When a Zn atom (neighbours O at 1.88, 1.93 and 2.26 Å; H at 1.67 and 1.69 Å; nearest metal Ga at 2.78 Å; 1.67 Å from the defect) at an O vacancy holding two H (charge +1; as two H on metals; the missing O was bonded to 1 In and 3 Zn; nearest metals Zn at 1.8 Å, Zn at 2.1 Å, In at 2.1 Å, Zn at 2.6 Å and Zn at 3.5 Å) in amorphous In-Ga-Zn oxide (In:Ga:Zn = 1:1:2) is calculated with r2SCAN meta-GGA (remark: a learned potential made the glass; this form is never the stable one in HSE06), the s-projected atomic spin population (PAW sphere) is -0.013 electrons, the spin-up minus spin-down p occupancy of the atom's PAW sphere is -0.009 electrons and the net spin of d character in the atom's projector augmented-wave sphere is 0.102 electrons.
When an O atom (bonded to 1 In, 1 Ga and 1 Zn; 3.83 Å from the defect) at an O vacancy holding one H (charge -1; as H on metal; the missing O was bonded to 2 In, 1 Ga and 1 Zn; nearest metals Zn at 1.8 Å, In at 1.8 Å, Ga at 1.9 Å, In at 2.7 Å and Ga at 3.3 Å) in amorphous InGaZnO4 quenched at 270 K/ps is calculated with HSE06 on r2SCAN geometries (remark: such values missed their lab check; a learned potential made the glass; it may ionize in a larger cell; metals trap two of the electrons, and in HSE06 such forms are almost never as stable as charge +1; includes a lasting rearrangement of the glass), the nuclear quadrupole coupling constant C_Q of ¹⁷O is -3.50 MHz.
We ran PBE0-D3(BJ) on the gas-phase reaction Zr(MeCp)Me3 → Zr(MeCp)Me2 + Me and found that its Zr-C bond distance to the departing ligand in the reactant complex is 2.237 angstrom, its overall Wiberg-Mayer bond order between the leaving ligand and the rest of the complex is 0.84, its relaxed force constant of the dissociating bond is 169 N/m, its net charge on the dissociating ligand in the undissociated reactant from Bader analysis is -0.57 e and its ΔE_elec for dissociation into unrelaxed fragments is 355 kJ/mol.
We ran one-shot HSE06 on r2SCAN+rVV10 orbitals and geometries on a free-standing (110) slab of monoclinic (P21/c) HfO2 with 7 cation layers (bare) (remark: not checked against measurements) and found that its surface formation energy (mean of both faces) is 1.71 J/m^2 and its excess energy over the monoclinic bulk crystal (space group P21/c) is 575.6 meV per cation.
We ran r2SCAN meta-GGA on an interstitial N2 in amorphous InGaZnO_x (In:Ga:Zn = 2:2:1) (Fermi level at the conduction band minimum, against N2 gas) (remark: a learned potential made the glass; not checked against measurements; without dispersion) and found that its standard deviation of the energy of formation at charge 0 across sites neighbouring voids is 0.49 eV.
We ran B3LYP-D4/C-PCM on the second transition state in the aqueous cleavage of the Si-O bond of SiF3-OB(OH)2 (a cluster model of borosilicate glass) by F⁻ (3 further explicit waters, etchant at 1 mol/L, associative path; at this point: Si-O forms) and found that its Si–O(leaving group) distance is 1.673 angstrom, its abs(ν_imag) is 88 cm^-1, its forming Si–O bond distance is 2.938 angstrom and its forming bond–leaving group bond angle is 74 degrees.
We ran r2SCAN ΔSCF on r2SCAN+rVV10 geometries on a C atom (in C4H8O; bonded to 2 H and 2 C; one of 2 alike) of reacted butanal (inserted into a surface Si-O bond) on dried amorphous SiO2, with strained, exposed Si and 1.4 free OH per nm² (coverage 0.69 per nm²) (remark: not checked against measurements; one small patch, and a learned potential made the glass; the surface is metastable, as it has a lower form; other products may be lower) and found that its core-level C 1s binding-energy shift (relative to C bonded to 2 H and 2 C in gaseous butanal, 1.52 and 1.52 Å from its heavy neighbours) is -0.57 eV, its initial-state part of the C 1s shift (relative to C bonded to 2 H and 2 C in gaseous butanal, 1.52 and 1.52 Å from its heavy neighbours) is 0.28 eV and its final-state (screening) part of the C 1s shift (relative to C bonded to 2 H and 2 C in gaseous butanal, 1.52 and 1.52 Å from its heavy neighbours) is -0.85 eV.
We ran r2SCAN-D4//ωB97X-D3(BJ) on the gas-phase protolysis IrCl(CO)3 + CH3OH → Ir(CH3O)(CO)3 + HCl (remark: the same calculation in ωB97M-V missed its lab check on transition metals' reaction enthalpies) and found that its ΔHr(T = 298 K) is 80.1 kJ/mol.
When P on Ga's site in zinc-blende GaAs (space group F-43m) (charge +1, 1 unpaired electron) is calculated with HSE06 (partly with r2SCAN force constants) + T-matrix (remark: not checked against measurements; the defect's scattering is probably a little low; a weak resonance can come from the cell's size; leaves out scattering by the defect's spin or reorientation; from a small supercell, whose images affect the defect strongly), the phonon-scattering resonance frequency f_res is 1.3 THz.
We ran r2SCAN-D4//PBE0-D3(BJ) on the gas-phase reaction Sn(NMe2)(OiPr)3 → Sn(NMe2)(OiPr)2 + OiPr (remark: not checked against measurements) and found that its bond strength as the dissociation enthalpy at T = 298 K is 269.8 kJ/mol.
We ran PBEsol ΔSCF on r2SCAN+rVV10 geometries on a C atom (in C8H11O2Si; bonded to H and 2 C; one of 5 alike) of the adsorbed product of the step O-H* + SiPh(OMe)3 → O-SiPh(OMe)2* + MeOH on hydroxylated alpha-phase Al2O3 (0001) with 15.3 × 10¹⁴ bridging OH groups per cm² (coverage 0.73 per nm²) (remark: not checked against measurements; the product may have lower forms) and found that its core-level C 1s binding-energy shift (relative to C bonded to H and 2 C in gaseous SiPh(OMe)3, 1.39 and 1.40 Å from its heavy neighbours) is -0.74 eV.
We ran scalar-relativistic PBE0 on an isolated pair of neutral Mg and Ba atoms (lowest electronic state found, relative to the separate atoms) (remark: not checked against measurements) and found that its energy relative to the separated atoms at R = 0.5 Å is 1241.4 eV, its energy relative to the separated atoms at R = 0.6 Å is 738.3 eV, its energy relative to the separated atoms at R = 0.7 Å is 452.4 eV, its energy relative to the separated atoms at R = 0.8 Å is 281.9 eV, its energy relative to the separated atoms at R = 0.9 Å is 183.4 eV and its energy relative to the separated atoms at R = 1 Å is 125.4 eV.